Task: estimate the linear response in r2SCAN result for Au2SrSi2 [I4/mmm].
Answer: electron-phonon coupling parameter λ_el-ph 0.48

Task: estimate the r2SCAN meta-GGA result for HoLuNb2C4 [Imma] (remark: 4f moments left out).
Answer: net magnetization 0.00 μB/atom

Q: What does r2SCAN+rVV10 give for NbSCl [P63mc]?
A: The volume per atom is 19.4 A^3/atom.

Task: estimate the r2SCAN meta-GGA result for ReMgN3 [Cc].
Answer: mass density 4.66 g/cm3 and cohesive energy (E_coh) 5.07 eV/atom